Simulation summary

ReNb in Cmmm by DFT-PBE -> cell volume per atom 16 Å³ per atom